## (210)-oriented cubic Mo3Sb surface (Pm-3n)
r²SCAN results
work function: 4.3 eV